Calculated properties

We ran DFT (r2SCAN) on PtSr3 [P6322] and found that its modulus of rigidity (G) is 11.8 GPa, its E-modulus is 30.0 GPa, its transverse contraction ratio is 0.26, its calculated density is 4.48 g/cm³, its B is 21.1 GPa and its universal elastic anisotropy (AU) is 0.06.
We ran DFT (r2SCAN) on Y2CoAuAl4 [Amm2] and found that its formation enthalpy is -0.61 eV atom⁻¹.
When Hg2Mn2SF6 [Fd-3m] is calculated with r2SCAN+U, the second-order elastic constant C11 is 124 GPa, the second-order elastic constant C12 is 72.1 GPa and the second-order elastic constant C44 is 23.2 GPa.
We ran r2SCAN+rVV10 on CrTe4Ti [P2/m] and found that its per-atom electron population of the occupied Cr(3d) states is 4.9, its chromium 3d band centre (filled states only, Fermi level at zero) is -1.88 eV, its per-atom electron population of the occupied Ti(3d) states is 2.8, its titanium 3d band centre (filled states only, Fermi level at zero) is -2.11 eV, its per-atom electron population of the occupied Te(5s) states is 1.8 and its tellurium 5s band centre (filled states only, Fermi level at zero) is -10.85 eV.
When Co8CuSc3 [R3m] is calculated with DFT (r2SCAN), the copper electric field gradient (Vzz) is 0.11 ×10²¹ V/m², the (Vxx − Vyy)/Vzz at the Cu site is 0.00, the size of the Cu NMR quadrupolar coupling CQ is 0.602 MHz and the maximum copper nuclear quadrupole resonance (NQR) frequency is 0.301 MHz.
We ran r2SCAN+rVV10 on Cl8Cs3Hg2Rb [P-3m1] and found that its CBM effective mass is 0.65 mₑ.
When As4Cr3Fe [P2/m] is calculated with DFT (r2SCAN), the worst-axis ρ0λ is 34.0 ×10⁻¹⁶ Ω m² and the current spin polarization is 54 %.
When Ag2In [I4/mmm] is calculated with DFT (r2SCAN), the wavelength at the reflectance minimum is 430 nm and the dip reflectivity R_dip is 68 %.
When C18H12O14Yb2 [P-1] is calculated with r2SCAN+rVV10, the second-order elastic constant C11 is 54.6 GPa, the second-order elastic constant C12 is 29.2 GPa, the second-order elastic constant C13 is 29.9 GPa, the second-order elastic constant C22 is 57.7 GPa, the second-order elastic constant C23 is 25.8 GPa and the second-order elastic constant C33 is 99.3 GPa.
We ran r2SCAN+rVV10 on Cl6LiTl2Yb [P21/c] and found that its Yb atomic magnetic moment μ(Yb) is 0.87 μB.
When Ag2Se4TiTl2 [C222] is calculated with r2SCAN+rVV10 shifted to the HSE06 gap, the n(0) is 2.85, the ε∞ is 8.13, the n(589 nm) is 3.38, the long-wavelength Δn is 0.090, the Δn at 589 nm is 0.275 and the photon energy at which the direct absorption coefficient reaches 1 μm⁻¹ is 2.29 eV.
We ran r2SCAN+rVV10 on Rb2TlRuCl6 [I4/m] and found that its CBM effective mass is 2.10 mₑ.
We ran DFT (r2SCAN) on CaS2Y [P4/mmm] and found that its Bader volume averaged over Ca sites is 12.8 Å³, its Bader volume averaged over Y sites is 15.7 Å³ and its Bader volume averaged over S sites is 29.3 Å³.
When AgBi2CuSe4 [Pmn21] is calculated with hybrid DFT (HSE06), the calculated Eg is 1.00 eV.
When Bi2In6Ir [Amm2] is calculated with r2SCAN+rVV10, the worst-axis ρ0λ is 34.9 ×10⁻¹⁶ Ω m².
We ran r2SCAN+rVV10 on Cl4CsLiSr [P21/m] and found that its CBM effective mass is 0.46 mₑ.
When MnNNi2Pt [P4/mmm] is calculated with DFT (r2SCAN), the bulk elastic modulus is 209 GPa.
We ran DFT (r2SCAN) on GaSnV4 [P4/mmm] and found that its imaginary dielectric function ε2 (interband only) at 0.5 eV is 11, its imaginary dielectric function ε2 (interband only) at 0.75 eV is 16, its imaginary dielectric function ε2 (interband only) at 1 eV is 13, its imaginary dielectric function ε2 (interband only) at 1.25 eV is 19, its imaginary dielectric function ε2 (interband only) at 1.5 eV is 20 and its imaginary dielectric function ε2 (interband only) at 2 eV is 26.
When Al2CuMn [P4/mmm] is calculated with DFT (r2SCAN), the ⟨ε2^inter⟩ (800–2500 nm) is 14.
When Ca2NiTeO6 [P21/c] is calculated with r2SCAN+U, the volume is 11.6 Å3/atom.
When F5LaRa [C2/c] is calculated with r2SCAN + SOC, the energy separation of the spin-split valence bands is 0.00 meV, the linear spin-splitting coefficient for holes is 0.00 eV Å, the spin splitting of the conduction band is 0.00 meV and the coefficient α of the linear-in-k spin splitting in the conduction band is 0.00 eV Å.
When Sc6Ni2Sb [Immm] is calculated with DFT (r2SCAN), the calculated E_gap with SO coupling is 0.00 eV.
We ran DFT (r2SCAN) on AlGaMg4Pt2 [P-6m2] and found that its unscreened Drude plasma energy is 5.50 eV, its minimum unscreened plasma energy over polarizations is 2.88 eV, its position of the lowest plasmon resonance is 14.82 eV, its opaque-surface solar absorptance α_sol is 42 %, its daylight transmission at 10 nm thickness is 26 % and its width of the hyperbolic region is 0.12 eV.
When AgBa2O6Tl2 [C2/m] is calculated with DFT (r2SCAN), the mean atoms-in-molecules (AIM) charge on Tl is 1.34 e, the mean atoms-in-molecules (AIM) charge on Ag is 0.98 e, the mean atoms-in-molecules (AIM) charge on Ba is 1.59 e and the mean atoms-in-molecules (AIM) charge on O is -1.14 e.